According to HSE06, B on C's site next to Cl on C's site in 4H-SiC (P63mc) (4H polytype, charge +1, spin 1/2, on the hexagonal site of C and the quasi-cubic site of C, about Cs symmetry, nucleus: C with 4 Si at 1.88 to 1.89 Å, 4.36 Å from the atom with the most spin, mean of 2 alike) has an isotropic ¹³C hyperfine coupling a of 23.1 MHz, an axial ¹³C hyperfine coupling b (A∥ = a + 2b) of 1.35 MHz, a net spin on the atom (in its Voronoi cell) of 0.015 electrons, a net s spin on the atom (in its PAW sphere) of 0.003 electrons and a net p spin on the atom (in its PAW sphere) of 0.007 electrons. At the harmonic transition-state theory on r²SCAN+rVV10//rev-vdW-DF2 level, the reaction HCOOH* → HCOO* + H* on Ru(0001) precovered with 1.3 chd per nm² (1.59 nm² cell, chd: 1,3-cyclohexadiene) (remark: the same calculation in rev-vdW-DF2 missed its lab check on clean surfaces' barriers; the search may have missed a lower arrangement of the layer; any barrier to entering the layer is left out) shows a log10 of the reaction probability per collision from the gas (300 °C, if the layer doesn't block it) of 0.0. According to r²SCAN molecular dynamics, one impact of a neutral 25 eV Ar atom on trimethylsilylated α-cristobalite SiO2(101) (2.4 OSiMe3/nm², 2.4 OH/nm²) (incident along the normal, on a line that passes 1.79 Å from H 0.4 Å above the top and 1.19 Å from H 0.1 Å below the top, slab at 0 K, depths below the host's highest atom, negative above it) (remark: the total energy wasn't well conserved; one trajectory, not a mean) has a gain in potential energy (at 1.2 fs) of -0.02 eV, a gain in potential energy (at 7.1 fs) of 0.08 eV, a gain in potential energy (at 13 fs) of 0.59 eV, a gain in potential energy (at 19 fs) of 1.86 eV, a gain in potential energy (at 25.1 fs) of 2.80 eV and a gain in potential energy (at 31.5 fs) of 2.67 eV. At the r²SCAN+rVV10 level, P42/nmc tetragonal HfO2:C (3.12% of anion sites) with charge-compensating V_O (3.12% of O sites) (no external stress, supercell composition Hf32C2O60) (remark: this method missed its lab check; the tetragonal cell is distorted, and is tetragonal only on average) shows a mean static permittivity (at fixed strain) of 37.7, a lowest principal static permittivity (at fixed strain) of 21.5, a middle principal static permittivity (at fixed strain) of 39.3 and a highest principal static permittivity (at fixed strain) of 52.3. According to HSE06, a nitrogen dangling bond with two Si neighbours and one Ga neighbour plus an added H atom, near the interface of Si3N4 grown on the polar faces of GaN (a-Si3N4/GaN(0001) Ga-face, interface 1, 1.4 Å into the a-Si3N4) (remark: one site in one model; the carrier is trapped on other atoms nearby; a lower structure may be missing; a form with H as a separate proton is probably lower; not checked against measurements) has a binding energy (positive if bound) relative to interstitial H 1.8 Å into the amorphous Si3N4 (Fermi level at the VBM of GaN) of -1.57 eV. At the r²SCAN+rVV10 on rev-vdW-DF2 geometries level, an ordered monolayer of the alcohol C10H5F17O (R-OH → RO* + ½ H2, R = 1H,1H,2H,2H-perfluorodecyl) on bare Pt(111) (remark: this kind of calculation missed its lab check) shows a packing density with the lowest energy per molecule (out of 2.5, 3 and 3.75) of 3.75 molecules/nm². According to LC-ωPBE-D3(BJ)/SMD//B3LYP-D4, Si–Si bond scission by HF2⁻ in water for the silicon model cluster Si(SiH3)(OH)2–SiH3 (no explicit water beyond the model, etchant concentration 1 mol·L⁻¹, associative mechanism) (remark: this method missed its lab check; the change with temperature is unreliable; with so few waters the barrier may be far off) has a log10 of the Eyring rate per bond in s⁻¹ (80 °C, 1 mol/L of etchant) of 3.6. At the HSE06-D3(BJ) on r²SCAN+rVV10 geometries level, a single Se atom on suspended graphene containing a double vacancy (remark: r2SCAN+rVV10 missed the one such barrier measured; bonds of the sheet break open; only between two bound sites, not for getting free; partly strain, at r2SCAN+rVV10's lattice constant) shows a barrier to pass through the sheet from where it lands of 0.10 eV. At the r²SCAN ΔSCF on r²SCAN+rVV10 geometries level, an N atom (bonded to 2 C and Sn; one of 2 alike) of intact adsorbed Sn(NMe2)4 on bare monoclinic ZrO2(-111) (coverage 0.75 per nm²) (remark: not checked against measurements) shows a core-level N 1s binding-energy shift (relative to N bonded to 2 C and Sn in gaseous Sn(NMe2)4) of -1.06 eV, an initial-state part of the N 1s shift (relative to N bonded to 2 C and Sn in gaseous Sn(NMe2)4) of -0.16 eV and a final-state (screening) part of the N 1s shift (relative to N bonded to 2 C and Sn in gaseous Sn(NMe2)4) of -0.90 eV. According to r²SCAN+rVV10//rev-vdW-DF2, the reaction Ni(cyclo[C(CHCH3)CHCHCHCH])(EtCp)* → Ni(EtCp)* + cyclo[C(CHCH3)CHCHCHCH]* on Ni/Si-terminated NiSi(010) (axes b < a < c) (remark: this method puts whole depositions too far uphill; an adsorbate's ring lies on the surface, and has nearly left its metal) has a reaction energy (each species adsorbed separately) of -1.77 eV. At the r²SCAN on HSE06 geometries level, substitutional Ge on the Ga site next to a missing N atom in alpha-GaN (S = 1/2 center, net charge +1, symmetry ~C3v) shows a net spin on all the Ga atoms of 0.31 electrons, a net spin on all the Ge atoms of 0.30 electrons and a net spin on all the N atoms of 0.39 electrons. At the LAK ΔSCF on r²SCAN geometries level, an O atom (neighbours Ga at 1.95 Å (which has 4 O), Ga at 1.98 Å (5 O), Ga at 2.01 Å (5 O), Ga at 2.27 Å (5 O); 3.87 Å from the defect) at an O vacancy (charge +2; the missing O was bonded to 1 In and 2 Ga; nearest metals Ga at 2.4 Å, Ga at 2.6 Å, In at 2.6 Å, In at 3.0 Å and Ga at 3.1 Å) in amorphous In-Ga oxide (In:Ga = 1:5) (remark: not checked against measurements; a learned potential made the glass; includes a lasting rearrangement of the glass; without the cell's charged background, about 0.2 eV higher per unit of positive charge) shows a core-level O 1s binding-energy shift (relative to its element's mean in the defect-free film) of -0.07 eV.